When a neutral vanadium vacancy (Vac_{V}) in TaNbVN3 (space group P3, No. 143) (36-atom supercell, elemental reference states) is calculated with SevenNet-0 (machine-learned potential), the formation energy is 2.76 eV.
When a free-standing 2D crystal of SnCuO2 (space group P4mm, No. 99) (layer count 2) is calculated with PBE+D3(BJ) (remark: doubtful), the work function is 5.16 eV.
When Se substituting for I in AgO4I (space group I-42m) (1 in 4) is calculated with r2SCAN+D3(BJ) (remark: doubtful), the substitution energy is -1.29 eV.
We ran MACE-MPA-0 (machine-learned potential) on a sheet of Sn4Se3STe4 and found that its formation energy is -0.23 eV/atom.
When neutral antisite tin on the germanium sublattice (Sn_{Ge}) (next to 2 Ge and 2 Sn) in ordered Sn0.25Ge0.75 (space group Fmm2, No. 42) (32-atom supercell, Sn-rich conditions) is calculated with MACE-MPA-0 (machine-learned potential), the formation energy is 0.29 eV.
We ran PBEsol on a Ru3Pt(100) slab (space group Imm2, No. 44) (film 6.8 angstroms in thickness) and found that its work function is 4.91 eV.
When a c-boron nitride(110) slab (film 9.0 angstroms in thickness) is calculated with r2SCAN, the electron affinity is 4.01 eV. When BN (cubic, F-43m) is measured, the electron affinity is -0.3 eV.
We ran PBEsol on FeCoB (space group Ima2, No. 46) and found that its volume is 8.5 Å³/atom.
We ran BLYP on a neutral scandium vacancy (V_{Sc}) (site 1 of 2) in YSc2InN4 (space group R3m, No. 160) (32 atoms/cell) (remark: doubtful: the moment doesn't fit the electron count, so bands are partly filled on this k-mesh) and found that its net spin moment of the cell is 1.431 μB and its largest spin moment on one atom is 0.186 μB.
We ran rev-vdW-DF2 on Pb substituting for Al (site 2 of 2) in D022 NbAl3 (space group I4/mmm) (1 in 27) (remark: doubtful: the average over energy may be far from the value at the Fermi level itself, and can even change the other way) and found that its density of states within about 0.4 eV of the Fermi level is 0.166 states/eV per atom.
When bcc silver is calculated with PBE+D3(BJ), the calculated band gap is 0.00 eV. When Ag (Fm-3m) is measured, the band gap is 0 eV (a metal, no gap).
We ran GFN1-xTB (tight binding) on zinc-blende gallium phosphide and found that its highest zone-centre vibration of the computed cell is 314.6 cm⁻¹.
When D019 lanthanum trialuminide is calculated with PBE, the volume is 22.3 Å³/atom.
When a chromium phosphide(11-20) slab (space group P63/mmc, No. 194) (film 9.1 angstroms in thickness) is calculated with LDA (remark: doubtful), the density of states within about 0.2 eV of the Fermi level is 0.868 states/eV per atom.
We ran PBE on an ordered Zr1.5Ti0.5N(010) slab (space group Amm2, No. 38) (film 3.8 angstroms in thickness) and found that its mean distance to the nearest neighbour is 2.150 Å, its distance between the film's outermost nuclei is 2.858 Å and its shortest distance between two atoms is 2.096 Å.
When a neutral titanium vacancy (V_{Ti}) (site 2 of 2) in Ti2Mo2C3 (space group R3m, No. 160) (28 atoms/cell) is calculated with PBEsol, the density of states within about 0.4 eV of the Fermi level is 0.486 states/eV per atom.